the reaction Rh(CH2CHCHCH2)(Cp)* → Rh(CH2CHCCH2)(Cp)* + H* on Rh(211) precovered with 7.9 NH per nm² (1.78 nm² cell) was studied in rev-vdW-DF2 (remark: this method missed its lab check on clean surfaces' barriers), where its forward activation barrier from the adsorbed reactant equals 0.74 eV and its E_a,app (from the gas-phase reactant) equals -0.22 eV.